Q: What does PET-OMat-S (machine-learned potential) give for trigonal Co5TiS6 (P-31m, #162) (remark: doubtful: the cell and its end members may not have kept one structure)?
A: The mixing enthalpy with respect to P63/mmc TiS and P63/mmc CoS is 25.14 meV atom⁻¹.